| crystal | case | method | remark | result |
|---|---|---|---|---|
| gas-phase reaction between WOF₄ and BH₃ yielding the addition product WH(BH₂O)F₄ | - | transition-state theory with Eckart tunneling on PW6B95-D3(BJ)//ωB97X-D3(BJ) | not checked against measurements; overstated, as the saddle lies below the reactants; may be far slower at low pressure | log₁₀[k_∞(100 °C)/(cm³ molec⁻¹ s⁻¹)] -12.7; log₁₀[k_∞(200 °C)/(cm³ molec⁻¹ s⁻¹)] -12.7; log₁₀[k_∞(300 °C)/(cm³ molec⁻¹ s⁻¹)] -12.8; log₁₀[k_∞(400 °C)/(cm³ molec⁻¹ s⁻¹)] -12.7 |
| homogeneous gas reaction in which IrF₆ and SiH₂I₂ swap ligands to yield IrF₅I and SiH₂FI | - | transition-state theory with Eckart tunneling on PBE0-D3(BJ)//ωB97X-D3(BJ) | not checked against measurements; in ωB97M-V at 300 °C it's limited by collisions, so only an upper bound; one step's saddle wasn't found in DFT; overstated, as the saddle lies below the reactants; strong spin-orbit coupling is left out | log₁₀[k_∞(100 °C)/(cm³ molec⁻¹ s⁻¹)] -10.5; log₁₀[k_∞(200 °C)/(cm³ molec⁻¹ s⁻¹)] -11.1; log₁₀[k_∞(300 °C)/(cm³ molec⁻¹ s⁻¹)] -11.5; log₁₀[k_∞(400 °C)/(cm³ molec⁻¹ s⁻¹)] -11.8 |
| gas-phase silylation Ir(acac)(CO)2 + SiHCl3 → Ir(SiCl3)(CO)2 + Hacac | Hacac: acetylacetone (enol), acac: acetylacetonate | transition-state theory with Eckart tunneling on r²SCAN-D4//ωB97X-D3(BJ) | not checked against measurements | log₁₀[k_∞(100 °C)/(cm³ molec⁻¹ s⁻¹)] -26.6; log₁₀[k_∞(200 °C)/(cm³ molec⁻¹ s⁻¹)] -24.1; log₁₀[k_∞(300 °C)/(cm³ molec⁻¹ s⁻¹)] -22.4; log₁₀[k_∞(400 °C)/(cm³ molec⁻¹ s⁻¹)] -21.2 |
| homogeneous gas reaction in which Pt(CH₂CHCH₂)₂ and Al(CH₃)₃ swap ligands to yield Pt(CH₂CHCH₂)(CH₃) and Al(CH₂CHCH₂)(CH₃)₂ | - | transition-state theory with Eckart tunneling on PBE0-D3(BJ)//ωB97X-D3(BJ) | not checked against measurements; in ωB97M-V at 300 °C it's limited by the products' separation, so only an upper bound | log₁₀[k_∞(100 °C)/(cm³ molec⁻¹ s⁻¹)] -23.7; log₁₀[k_∞(200 °C)/(cm³ molec⁻¹ s⁻¹)] -20.2; log₁₀[k_∞(300 °C)/(cm³ molec⁻¹ s⁻¹)] -18.1; log₁₀[k_∞(400 °C)/(cm³ molec⁻¹ s⁻¹)] -17.1 |
| the gas-phase addition RuOF4 + H2O → Ru(OH)2F4 | - | transition-state theory with Eckart tunneling on PBE0-D3(BJ)//ωB97X-D3(BJ) | not checked against measurements; spin-contaminated; needs a change of spin, so may be far slower; may be far slower at low pressure | log₁₀ k_∞ at 100 °C (triplet PES, k_∞ in cm³ molec⁻¹ s⁻¹) -25.5; log₁₀ k_∞ at 200 °C (triplet PES, k_∞ in cm³ molec⁻¹ s⁻¹) -22.7; log₁₀ k_∞ at 300 °C (triplet PES, k_∞ in cm³ molec⁻¹ s⁻¹) -20.8; log₁₀ k_∞ at 400 °C (triplet PES, k_∞ in cm³ molec⁻¹ s⁻¹) -19.5 |
| homogeneous gas reaction in which SiHCl₃ and SiH₂Cl₂ swap ligands to yield SiCl₄ and SiH₃Cl | - | transition-state theory with Eckart tunneling on PW6B95-D3(BJ)//ωB97X-D3(BJ) | not checked against measurements | log₁₀[k_∞(100 °C)/(cm³ molec⁻¹ s⁻¹)] -39.6; log₁₀[k_∞(200 °C)/(cm³ molec⁻¹ s⁻¹)] -34.4; log₁₀[k_∞(300 °C)/(cm³ molec⁻¹ s⁻¹)] -30.9; log₁₀[k_∞(400 °C)/(cm³ molec⁻¹ s⁻¹)] -28.5 |
| the gas-phase insertion Pt(CH3)3Cp + SiH2 → Pt(SiH2CH3)(CH3)2Cp | - | transition-state theory with Eckart tunneling on r²SCAN-D4//ωB97X-D3(BJ) | the same calculation in ωB97M-V missed its lab check on rates; may be far slower at low pressure | log₁₀[k_∞(100 °C)/(cm³ molec⁻¹ s⁻¹)] -12.0; log₁₀[k_∞(200 °C)/(cm³ molec⁻¹ s⁻¹)] -12.7; log₁₀[k_∞(300 °C)/(cm³ molec⁻¹ s⁻¹)] -13.0; log₁₀[k_∞(400 °C)/(cm³ molec⁻¹ s⁻¹)] -13.2 |
| gas-phase reaction Si(CH3)3(OCH3) + SiF(OSiH3)3 → SiF(CH3)3 + Si(OCH3)(OSiH3)3 | second reactant: a molecular model of a fluoride; surface modeled: silica | transition-state theory with Eckart tunneling on r²SCAN-D4//ωB97X-D3(BJ) | not checked against measurements | log₁₀[k_∞(100 °C)/(cm³ molec⁻¹ s⁻¹)] -30.6; log₁₀[k_∞(200 °C)/(cm³ molec⁻¹ s⁻¹)] -27.7; log₁₀[k_∞(300 °C)/(cm³ molec⁻¹ s⁻¹)] -25.8; log₁₀[k_∞(400 °C)/(cm³ molec⁻¹ s⁻¹)] -24.5 |